Simulation summary

According to r2SCAN+rVV10, a single Mg adatom on the Au(111) surface (remark: this method missed its lab check on metal adatoms) has an adsorption energy from the free atom (negative if bound) of -2.214 eV.
At the r2SCAN + T-matrix and Boltzmann transport level, the Mo_i defect in cubic boron monophosphide (neutral, defect concentration 1 × 10²⁰ cm⁻³) (remark: this method missed its lab check; rough, as an atom is too loosely held to be harmonic) shows a mean phonon-defect scattering rate (1.5 THz) of 13 ns⁻¹, a mean phonon-defect scattering rate (2 THz) of 230 ns⁻¹, a mean phonon-defect scattering rate (3 THz) of 300 ns⁻¹, a mean phonon-defect scattering rate (4 THz) of 110 ns⁻¹, a mean phonon-defect scattering rate (6 THz) of 290 ns⁻¹ and a mean phonon-defect scattering rate (8 THz) of 200 ns⁻¹.
According to r2SCAN, the Sb_B defect in cubic boron monoarsenide in F-43m (lowest formation energy configuration for each q) (remark: not checked against measurements) has a relaxation volume (charge +1, Fermi level at the valence band top) of 26.0 Å³, a relaxation volume (charge +1, Fermi level at the conduction band bottom) of 24.9 Å³, a slope of the formation energy with tensile biaxial strain in the (001) plane (charge +1, Fermi level at the valence band top) of -351 meV/% and a slope of the formation energy with tensile strain under uniaxial stress along [110] (charge +1, Fermi level at the valence band top) of -173 meV/%.
At the HSE06 level, the complex formed by vanadium at the silicon position and magnesium at the silicon position in 4H-carborundum (4H polytype, charge 0, spin 1/2, on the hexagonal site of Si and the quasi-cubic site of Si, about C1 symmetry, nucleus: Mg with 4 C at 2.06 to 2.16 Å, part of the defect, 2.16 Å from the atom with the most spin) (remark: rough, as it's sensitive to the k-mesh; the isotropic part lacks core polarization) shows an isotropic ²⁵Mg hyperfine coupling a of 8.90 MHz and an axial ²⁵Mg hyperfine coupling b (A∥ = a + 2b) of -3.38 MHz.
At the r2SCAN+rVV10 level, the etch step (*Si)3Si(OH) + HCl(g) → (*Si)2SiCl(OH) + *SiH (HCl breaking the Si-Si back bond) on OH-passivated Si(111) with one OH per outermost Si atom (cell area 1.15 nm²) (remark: not checked against measurements; a proton is already shared or passed in the adsorbed state) shows an adsorption energy before reaction (negative if bound) of -0.57 eV.
At the B3LYP-D4/C-PCM level, the fourth transition state in the aqueous cleavage of the Si-N bond of SiF3-NHSi(NH2)3 (a cluster model of silicon nitride) by HF with H3O⁺ (3 further explicit waters, etchant at 1 mol/L, its parts already together, associative path; at this point: H transfer) shows a Si-N distance (bond to the leaving group) of 2.025 Å and a magnitude of the imaginary frequency of 375 cm-1.
According to BEEF-vdW on rev-vdW-DF2 geometries, an ordered monolayer of the sulfonic acid C8H18O3S (R-SO3H → RSO3* + H*, R = octyl, H* on a surface anion) on clean hexagonal La2O3(0001) slab (3.74 molecules/nm², 2 per cell) (remark: this kind of calculation missed its lab check; such changes were mostly too negative; includes a rearrangement of the surface) has a change in work function on coating (the step in the vacuum level, with no band bending) of -0.20 eV.
At the optB86b-vdW on r2SCAN geometries level, vacancy-mediated nickel diffusion in NbN (niobium(III) nitride) in P-6m2 (Nb-site substitutional–vacancy pair, vacancy also on the Nb site) (remark: the same calculation in r2SCAN missed its lab check) shows an activation energy of diffusion at a fixed vacancy concentration of 2.21 eV.
At the LAK level, Al in place of Zr in the a-ZrO2 stack between TiN(001) electrodes, with an added 5.2 O/nm² (2.5 Å from the outermost atomic plane of the electrode at interface 1, coordinated by 1 N and 6 O, 8.6×10¹³ cm⁻²) (remark: one site in one model; includes a wider rearrangement of the stack; not checked against measurements) shows a formation energy at the electrode's Fermi level (against fcc Al and hcp Zr) of 2.06 eV.
According to r2SCAN (VASP), O on P's site at the intrinsic stacking fault on (111) in AlP in F-43m (charge +1) (remark: not checked against measurements; uncertain by about 0.005 eV from the potential step across the fault) has a segregation energy (on the site nearest the fault plane, negative if bound, from the side of the polar fault on which the guest's energy is lower) of 0.008 eV and a segregation energy (on the lowest site near the fault, negative if bound, from the side of the polar fault on which the guest's energy is lower) of -0.033 eV.
At the optB88-vdW on rev-vdW-DF2 geometries level, an ordered monolayer of the thiol C11H24S (R-SH → RS* + H*, R = undecyl, H* on a surface anion) on clean wz-ZnO(10-10) surface (4.47 molecules/nm², 3 per cell) (remark: not checked against measurements) shows a reaction energy per molecule (from the uncoated surface and the gas, negative if favourable) of -3.01 eV.
At the LC-ωPBE level, a near-interface Si dangling bond backed by three Si, HfSiO4 on Si(001) (0.5 Å into the Si from interface 2, the lower (001) face of Si against HfSiO4, total charge 0, reaction: Si• + H2O → Si-OH + H) (remark: one path at one site in one model; the released atom ends up bonded, not free; an end point may not be fully relaxed; more than one step, with one saddle converged; the path dips below its start; not checked against measurements) shows a forward barrier of 1.00 eV.